yttrium aluminum garnet (Y3Al5O12), N_O
functional: r²SCAN with HSE06 band edges
remark: an unsure finite-size correction; the host's gap may be too narrow; this method missed its lab check
trap level E_t − E_v (3+/4+): 1.39 eV
trap depth E_c − E_t (3+/4+): 4.87 eV

β-silicon nitride, Al_Si-Si_N associate, at the N site with 3 Si neighbors (average distance 1.73 Å), spin moment 0 μB in the 0 charge state and 1 μB in the -1 charge state, with the -1 charge state in a metastable structure
functional: HISS
remark: one charge is never the lowest (negative U); the pair isn't bound at some charges; this method missed its lab check
trap level E_t − E_v (−/0): 4.82 eV
trap depth E_c − E_t (−/0): 1.80 eV

zinc orthostannate (P4_122), Pd_Sn
functional: HSE06
remark: less sure for a partly filled d or f shell; a charge may not be stable; the host's gap may be too narrow
trap level E_t − E_v (0/+): 0.28 eV
trap depth E_c − E_t (0/+): 3.03 eV

zinc-blende InP (F-43m), Bi on In's site, net spin 0 μB at charge +2 and 1 μB at charge +1
functional: r2SCAN
remark: this method missed its lab check
trap level E_t − E_v (+/2+): 0.02 eV
trap depth E_c − E_t (+/2+): 1.01 eV

rock-salt magnesia, H_i, μ_tot(q = +1) = 0 μB, μ_tot(q = 0) = 1 μB
functional: HSE06
remark: one charge is never the lowest (negative U)
trap level E_t − E_v (0/+): 5.52 eV
trap depth E_c − E_t (0/+): 1.02 eV

rhombohedral Bi2Se3 (R-3m), interstitial Au
functional: HSE06 + a hydrogenic model with r²SCAN's band mass
remark: a lower state may be missing; spin-orbit coupling matters here, and is left out; less sure for a partly filled d or f shell; this method missed its lab check
trap level E_t − E_v (0/+): 0.84 eV
trap depth E_c − E_t (0/+): 0.00 eV

HZO (Pc), N_i, μ_tot(q = -2) = 1 μB, μ_tot(q = -3) = 0 μB
functional: r2SCAN
remark: one charge is never the lowest (negative U); the same atoms are lower as another defect; this method missed its lab check
trap level E_t − E_v (3−/2−): 2.06 eV
trap depth E_c − E_t (3−/2−): 2.40 eV

ferroelectric lithium tantalate (R3c), Pt_i
functional: r²SCAN with HSE06 band edges
remark: a lower state may be missing; spin-orbit coupling matters here, and is left out; less sure for a partly filled d or f shell; an unsure finite-size correction; the carriers may be the host's own; a charge may not be stable; the host's gap is unsure; the guest may have taken a host atom's site
trap level E_t − E_v (5+/6+): 0.56 eV
trap depth E_c − E_t (5+/6+): 4.88 eV
trap level E_t − E_v (4+/5+): 0.74 eV
trap depth E_c − E_t (4+/5+): 4.70 eV

wurtzite aluminum nitride (P6_3mc), Se_N, μ_tot(q = +1) = 0 μB, μ_tot(q = 0) = 1 μB
functional: DD-r²SCAN
trap level E_t − E_v (0/+): 5.70 eV
trap depth E_c − E_t (0/+): 0.95 eV

zinc-blende GaSb (F-43m), Pd on Ga's site
functional: HSE06
remark: an unsure finite-size correction; spin-orbit coupling matters here, and is left out; may be too deep; less sure for a partly filled d or f shell
trap level E_t − E_v (−/0): 0.27 eV
trap depth E_c − E_t (−/0): 0.60 eV

As_Mo in free-standing monolayer 2H-MoS2
functional: rev-vdW-DF2
remark: such values missed their lab check
trap level E_t − E_v (0/+): 0.00 eV
trap depth E_c − E_t (0/+): 1.72 eV
ε(+1/0) vs. vacuum: -6.16 eV
trap level E_t − E_v (−/0): 0.86 eV
trap depth E_c − E_t (−/0): 0.87 eV
ε(0/-1) vs. vacuum: -5.30 eV

diamond (carbon), Be_C-O_C associate, μ_tot(q = +1) = 1 μB, μ_tot(q = 0) = 0 μB
functional: HISS
remark: this method missed its lab check
trap level E_t − E_v (0/+): 0.59 eV
trap depth E_c − E_t (0/+): 5.43 eV

Si2CN4 (Aea2), W on C's site
functional: DD-RSH-CAM
remark: spin-orbit coupling matters here, and is left out; less sure for a partly filled d or f shell
trap level E_t − E_v (+/2+): 2.47 eV
trap depth E_c − E_t (+/2+): 4.99 eV
trap level E_t − E_v (−/+): 3.63 eV
trap depth E_c − E_t (−/+): 3.83 eV
trap level E_t − E_v (2−/−): 5.32 eV
trap depth E_c − E_t (2−/−): 2.14 eV

rutile (titania), V_Ti, μ_tot(q = -3) = 1 μB, μ_tot(q = -4) = 0 μB
functional: HSE06
remark: one charge is never the lowest (negative U); an unsure charge correction; depends on the cell's size; the host itself traps this carrier about as well
trap level E_t − E_v (4−/3−): 0.31 eV
trap depth E_c − E_t (4−/3−): 3.11 eV

Al on Se's site in free-standing monolayer InSe
functional: HSE06
remark: such values missed their lab check
trap level E_t − E_v (−/0): 1.55 eV
trap depth E_c − E_t (−/0): 0.72 eV
ε(0/-1) vs. vacuum: -4.88 eV

boron carbide (Cm), Te_C, at the 2a Wyckoff position with 6 B nearest neighbours, average distance 1.74 Å
functional: HSE06
remark: the host's gap may be too narrow
trap level E_t − E_v (0/2+): 2.11 eV
trap depth E_c − E_t (0/2+): 1.69 eV
trap level E_t − E_v (2−/0): 2.76 eV
trap depth E_c − E_t (2−/0): 1.05 eV